compound, symmetry, case, functional, remark, specific surface energy [J/m^2]
Pd5Ni, P4/mmm, "(101) surface, 7.9 Å film", PBEsol, -, 2.0
LaFe2PN(100) surface, #63, 3.7 Å film, HSE06, doubtful: it includes the strain energy of another functional's geometry, 1.5
Ti2Nb3N5(001) surface, #12, 19.4 Å film, r2SCAN+D3(BJ)-ATM, -, 2.2
LaPt2Ge, Pnma, "(100) surface, 11.4 Å film", r2SCAN+SOC, doubtful: it includes the strain energy of another functional's geometry, 1.4
La4Sc, I4/mmm, "(101) surface, 3.6 Å film", PBEsol, -, 1.1
CaCo2B2N(100) surface, #139, 6.9 Å film, r2SCAN+rVV10, -, 2.3
Pt4Au(101) surface, #87, 10.0 Å film, EAM (force field), -, 1.5
FrK2As(110) surface, #225, 8.8 Å film, r2SCAN+D4, -, 0.3
VSn2(101) surface, #140, 10.3 Å film, BEEF-vdW, doubtful: it includes the strain energy of another functional's geometry, 0.9
Sc3Rh2Al(110) surface, #123, 9.1 Å film, HSE06, doubtful: it includes the strain energy of another functional's geometry, 1.6
Nb2Ni7(001) surface, #12, 11.7 Å film, SevenNet-l3i5 (machine-learned potential), -, 1.5
purple plague (AuAl2), Fm-3m, "(311) surface, 16.3 Å film", vdW-DF2, doubtful: it includes the strain energy of another functional's geometry, 1.0
Cd2HgSeTe2, Cmc21, "(010) surface, 3.9 Å film", HSE06, -, 0.1
Ti2Ru(100) surface, #139, 7.6 Å film, r2SCAN, -, 2.7
RbMnO4(001) surface, #62, 3.8 Å film, PET-OMat-S (machine-learned potential), -, 0.1
TaNbWSi6(110) surface, #42, 8.0 Å film, PBEsol, -, 2.6
NbInS2(11-20) surface, #187, 9.8 Å film, PBEsol, -, 1.2
CaHgI2(11-20) surface, #166, 11.0 Å film, HSE06, -, 0.2
Al2S3(100) surface, #12, 14.9 Å film, rev-vdW-DF2, doubtful: it includes the strain energy of another functional's geometry, 0.4
NiCu3(100) surface, #139, 7.1 Å film, PBEsol, -, 2.1
NiCu2(0001) surface, #164, 18.4 Å film, r2SCAN+rVV10, -, 2.0
orthorhombic RuB2(100) surface, -, 4.3 Å film, PBEsol, -, 3.1
ordered Mg0.2Cd0.8Se0.4Te0.6(11-20) surface, #160, 8.9 Å film, r2SCAN, -, 0.3
MgIrZn, I4mm, "(110) surface, 13.3 Å film", PET-OMAD-S (machine-learned potential), -, 1.5